First-principles data

| formula | space group | system | theory | remark | result |
|---|---|---|---|---|---|
| FNa3Te | No. 221 | -0.8% biaxial strain in the (001) plane | r2SCAN meta-GGA | without LO-TO splitting | highest-frequency Γ mode without LO–TO splitting 259 cm^-1 |
| Cl6Pb2RbTl | No. 146 | - | WC | - | theoretical lowest direct bandgap 2.803 eV |